neutral B atom interacting with a neutral F atom in vacuum, lowest electronic state found, relative to the separate atoms by scalar-relativistic LDA (remark: not checked against measurements) → interatomic potential at 0.25 Å 699.6 eV, interatomic potential at 0.3 Å 477.3 eV, interatomic potential at 0.35 Å 345.4 eV, interatomic potential at 0.4 Å 257.2 eV, interatomic potential at 0.45 Å 189.2 eV, interatomic potential at 0.5 Å 136.4 eV
neutral Ne atom interacting with a neutral Co atom in vacuum, lowest electronic state found, relative to the separate atoms by scalar-relativistic LDA (remark: not checked against measurements) → interatomic potential at 1.6 Å 1.778 eV, interatomic potential at 1.8 Å 0.676 eV, interatomic potential at 2 Å 0.220 eV, interatomic potential at 2.2 Å 0.051 eV, interatomic potential at 2.4 Å -0.013 eV, interatomic potential at 2.6 Å -0.037 eV
an isolated pair of neutral Ti and Sn atoms, lowest electronic state found, relative to the separate atoms by scalar-relativistic ωB97M-V (remark: not checked against measurements) → interatomic potential at 0.25 Å 11222.9 eV, interatomic potential at 0.3 Å 7271.3 eV, interatomic potential at 0.35 Å 4898.9 eV, interatomic potential at 0.4 Å 3432.8 eV, interatomic potential at 0.45 Å 2486.2 eV, interatomic potential at 0.5 Å 1853.0 eV
an isolated pair of neutral Cu and Rh atoms, lowest electronic state found, relative to the separate atoms by scalar-relativistic MP2 (remark: not checked against measurements) → interatomic potential at 1.4 Å 16.59 eV, interatomic potential at 1.5 Å 9.356 eV, interatomic potential at 1.6 Å 4.910 eV, interatomic potential at 1.8 Å 0.918 eV, interatomic potential at 2 Å -1.109 eV, interatomic potential at 2.2 Å -1.802 eV
neutral Sr atom interacting with a neutral Sn atom in vacuum, lowest electronic state found, relative to the separate atoms by scalar-relativistic r²SCAN (remark: not checked against measurements) → interatomic potential at 0.3 Å 11158.7 eV, interatomic potential at 0.35 Å 7650.5 eV, interatomic potential at 0.4 Å 5321.5 eV, interatomic potential at 0.45 Å 3769.2 eV, interatomic potential at 0.5 Å 2761.1 eV, interatomic potential at 0.6 Å 1594.7 eV
neutral Rb atom interacting with a neutral Au atom in vacuum, lowest electronic state found, relative to the separate atoms by scalar-relativistic ωB97M-V (remark: not checked against measurements) → interatomic potential at 2.4 Å -1.406 eV
an isolated pair of neutral Cd and Bi atoms, lowest electronic state found, relative to the separate atoms by scalar-relativistic Hartree-Fock (remark: not checked against measurements) → interatomic potential at 0.9 Å 552.2 eV, interatomic potential at 1 Å 355.7 eV, interatomic potential at 1.1 Å 231.4 eV
neutral N atom interacting with a neutral Cl atom in vacuum, lowest electronic state found, relative to the separate atoms by scalar-relativistic r²SCAN (remark: not checked against measurements) → interatomic potential at 0.35 Å 820.3 eV, interatomic potential at 0.4 Å 585.7 eV, interatomic potential at 0.45 Å 433.0 eV, interatomic potential at 0.5 Å 330.4 eV, interatomic potential at 0.6 Å 205.0 eV, interatomic potential at 0.7 Å 122.1 eV
an isolated pair of neutral Ba and Au atoms, lowest electronic state found, relative to the separate atoms by scalar-relativistic MP2 (remark: not checked against measurements) → interatomic potential at 1.6 Å 24.68 eV, interatomic potential at 1.8 Å 9.482 eV, interatomic potential at 2 Å 2.536 eV, interatomic potential at 2.2 Å -0.665 eV, interatomic potential at 2.4 Å -2.149 eV
neutral Pd atom interacting with a neutral Hf atom in vacuum, lowest electronic state found, relative to the separate atoms by scalar-relativistic CCSD(T) (remark: not checked against measurements) → interatomic potential at 0.4 Å 7482.5 eV, interatomic potential at 0.45 Å 5188.3 eV, interatomic potential at 0.5 Å 3639.9 eV, interatomic potential at 0.6 Å 1934.2 eV, interatomic potential at 0.7 Å 1097.1 eV, interatomic potential at 0.8 Å 635.3 eV
neutral Mn atom interacting with a neutral Os atom in vacuum, lowest electronic state found, relative to the separate atoms by scalar-relativistic Hartree-Fock (remark: not checked against measurements; lacks spin-orbit coupling, which matters here) → interatomic potential at 1 Å 139.2 eV, interatomic potential at 1.1 Å 85.36 eV, interatomic potential at 1.2 Å 53.42 eV, interatomic potential at 1.3 Å 34.60 eV, interatomic potential at 1.4 Å 23.65 eV, interatomic potential at 1.5 Å 17.11 eV
neutral Mn atom interacting with a neutral Hg atom in vacuum, lowest electronic state found, relative to the separate atoms by scalar-relativistic LDA (remark: not checked against measurements) → interatomic potential at 1.3 Å 48.00 eV, interatomic potential at 1.4 Å 32.35 eV, interatomic potential at 1.5 Å 21.68 eV, interatomic potential at 1.6 Å 14.42 eV, interatomic potential at 1.8 Å 6.031 eV, interatomic potential at 2 Å 2.269 eV
an isolated pair of neutral Mn and Hf atoms, lowest electronic state found, relative to the separate atoms by scalar-relativistic r²SCAN (remark: not checked against measurements) → interatomic potential at 0.3 Å 9916.2 eV, interatomic potential at 0.35 Å 6585.3 eV, interatomic potential at 0.4 Å 4456.8 eV, interatomic potential at 0.45 Å 3087.9 eV, interatomic potential at 0.5 Å 2197.3 eV, interatomic potential at 0.6 Å 1179.9 eV
neutral Y atom interacting with a neutral Lu atom in vacuum, lowest electronic state found, relative to the separate atoms by scalar-relativistic LDA (remark: not checked against measurements) → interatomic potential at 2.4 Å -1.246 eV, interatomic potential at 2.6 Å -1.829 eV
neutral Kr atom interacting with a neutral Pb atom in vacuum, lowest electronic state found, relative to the separate atoms by scalar-relativistic r²SCAN (remark: not checked against measurements; lacks spin-orbit coupling, which matters here) → interatomic potential at 1.8 Å 13.38 eV, interatomic potential at 2 Å 6.498 eV, interatomic potential at 2.2 Å 3.059 eV, interatomic potential at 2.4 Å 1.348 eV, interatomic potential at 2.6 Å 0.518 eV, interatomic potential at 2.8 Å 0.135 eV
neutral H atom interacting with a neutral He atom in vacuum, lowest electronic state found, relative to the separate atoms by scalar-relativistic r²SCAN (remark: not checked against measurements) → interatomic potential at 0.05 Å 468.7 eV, interatomic potential at 0.07 Å 306.8 eV, interatomic potential at 0.1 Å 188.0 eV, interatomic potential at 0.125 Å 134.5 eV, interatomic potential at 0.15 Å 100.3 eV, interatomic potential at 0.2 Å 60.42 eV
neutral Ba atom interacting with a neutral Lu atom in vacuum, lowest electronic state found, relative to the separate atoms by scalar-relativistic CCSD(T) (remark: not checked against measurements) → interatomic potential at 1.2 Å 134.5 eV, interatomic potential at 1.3 Å 91.77 eV, interatomic potential at 1.4 Å 62.96 eV, interatomic potential at 1.5 Å 43.66 eV, interatomic potential at 1.6 Å 30.61 eV, interatomic potential at 1.8 Å 15.13 eV
neutral Ar atom interacting with a neutral K atom in vacuum, lowest electronic state found, relative to the separate atoms by scalar-relativistic MP2 (remark: not checked against measurements) → interatomic potential at 1.6 Å 15.00 eV, interatomic potential at 1.8 Å 7.768 eV, interatomic potential at 2 Å 3.895 eV, interatomic potential at 2.2 Å 1.918 eV, interatomic potential at 2.4 Å 0.943 eV, interatomic potential at 2.6 Å 0.474 eV
neutral C atom interacting with a neutral Br atom in vacuum, lowest electronic state found, relative to the separate atoms by scalar-relativistic PBE0 (remark: not checked against measurements) → interatomic potential at 0.4 Å 875.0 eV, interatomic potential at 0.45 Å 629.2 eV, interatomic potential at 0.5 Å 463.3 eV, interatomic potential at 0.6 Å 268.0 eV, interatomic potential at 0.7 Å 165.3 eV, interatomic potential at 0.8 Å 103.6 eV
neutral Se atom interacting with a neutral Sn atom in vacuum, lowest electronic state found, relative to the separate atoms by scalar-relativistic LDA (remark: not checked against measurements) → interatomic potential at 2.2 Å -5.622 eV
neutral Mg atom interacting with a neutral Sc atom in vacuum, lowest electronic state found, relative to the separate atoms by scalar-relativistic ωB97M-V (remark: not checked against measurements) → interatomic potential at 0.45 Å 815.1 eV, interatomic potential at 0.5 Å 597.8 eV, interatomic potential at 0.6 Å 344.8 eV, interatomic potential at 0.7 Å 217.4 eV, interatomic potential at 0.8 Å 147.3 eV, interatomic potential at 0.9 Å 103.4 eV
neutral Cd atom interacting with a neutral Te atom in vacuum, lowest electronic state found, relative to the separate atoms by scalar-relativistic MP2 (remark: not checked against measurements; less sure, as one determinant describes the pair poorly) → interatomic potential at 0.8 Å 707.5 eV, interatomic potential at 0.9 Å 452.3 eV
neutral S atom interacting with a neutral Ge atom in vacuum, lowest electronic state found, relative to the separate atoms by scalar-relativistic PBE0 (remark: not checked against measurements) → interatomic potential at 1.1 Å 50.12 eV, interatomic potential at 1.2 Å 30.95 eV, interatomic potential at 1.3 Å 17.70 eV, interatomic potential at 1.4 Å 8.700 eV, interatomic potential at 1.5 Å 2.741 eV, interatomic potential at 1.6 Å -1.082 eV
neutral Ar atom interacting with a neutral Co atom in vacuum, lowest electronic state found, relative to the separate atoms by scalar-relativistic r²SCAN (remark: not checked against measurements; r2SCAN's free Co atom has a configuration that isn't the lowest in CCSD(T)) → interatomic potential at 0.8 Å 163.7 eV, interatomic potential at 0.9 Å 100.1 eV, interatomic potential at 1 Å 64.65 eV, interatomic potential at 1.1 Å 42.12 eV, interatomic potential at 1.2 Å 27.68 eV, interatomic potential at 1.3 Å 17.96 eV
neutral Al atom interacting with a neutral Pt atom in vacuum, lowest electronic state found, relative to the separate atoms by scalar-relativistic CCSD(T) (remark: not checked against measurements; lacks spin-orbit coupling, which matters here) → interatomic potential at 0.9 Å 186.2 eV, interatomic potential at 1 Å 117.8 eV, interatomic potential at 1.1 Å 73.08 eV, interatomic potential at 1.2 Å 44.98 eV, interatomic potential at 1.3 Å 27.10 eV, interatomic potential at 1.4 Å 15.59 eV
an isolated pair of neutral S and Ba atoms, lowest electronic state found, relative to the separate atoms by scalar-relativistic CCSD(T) (remark: not checked against measurements) → interatomic potential at 1.5 Å 22.91 eV, interatomic potential at 1.6 Å 14.61 eV, interatomic potential at 1.8 Å 4.625 eV, interatomic potential at 2 Å -0.447 eV, interatomic potential at 2.2 Å -2.864 eV
neutral K atom interacting with a neutral Fe atom in vacuum, lowest electronic state found, relative to the separate atoms by scalar-relativistic MP2 (remark: not checked against measurements; far from CCSD(T), as second order isn't enough) → interatomic potential at 1.2 Å 25.44 eV, interatomic potential at 1.3 Å 15.98 eV, interatomic potential at 1.4 Å 10.75 eV, interatomic potential at 1.5 Å 6.984 eV
neutral Br atom interacting with a neutral Ag atom in vacuum, lowest electronic state found, relative to the separate atoms by scalar-relativistic r²SCAN (remark: not checked against measurements) → interatomic potential at 2.2 Å -2.733 eV
neutral Be atom interacting with a neutral Pt atom in vacuum, lowest electronic state found, relative to the separate atoms by scalar-relativistic ωB97M-V (remark: not checked against measurements; lacks spin-orbit coupling, which matters here) → interatomic potential at 1.3 Å 5.422 eV, interatomic potential at 1.4 Å 1.707 eV, interatomic potential at 1.5 Å -0.598 eV, interatomic potential at 1.6 Å -1.970 eV
neutral Y atom interacting with a neutral Te atom in vacuum, lowest electronic state found, relative to the separate atoms by scalar-relativistic CCSD(T) (remark: not checked against measurements) → interatomic potential at 0.4 Å 5550.8 eV, interatomic potential at 0.45 Å 3959.3 eV, interatomic potential at 0.5 Å 2931.8 eV, interatomic potential at 0.6 Å 1704.8 eV, interatomic potential at 0.7 Å 1014.6 eV, interatomic potential at 0.8 Å 610.8 eV
neutral C atom interacting with a neutral Zn atom in vacuum, lowest electronic state found, relative to the separate atoms by scalar-relativistic r²SCAN (remark: not checked against measurements) → interatomic potential at 0.125 Å 8704.0 eV, interatomic potential at 0.15 Å 6293.4 eV, interatomic potential at 0.2 Å 3565.7 eV, interatomic potential at 0.25 Å 2201.3 eV, interatomic potential at 0.3 Å 1460.4 eV, interatomic potential at 0.35 Å 1022.0 eV
an isolated pair of neutral Se and Mo atoms, lowest electronic state found, relative to the separate atoms by scalar-relativistic ωB97M-V (remark: not checked against measurements) → interatomic potential at 0.3 Å 8980.5 eV, interatomic potential at 0.35 Å 6002.5 eV, interatomic potential at 0.4 Å 4173.5 eV, interatomic potential at 0.45 Å 3029.3 eV, interatomic potential at 0.5 Å 2198.8 eV, interatomic potential at 0.6 Å 1164.8 eV